1. L12 AlFe3 (111) surface in No. 221, 4.2 Å film: DFT (PBE) net magnetic moment μ 1.78 Bohr magnetons per atom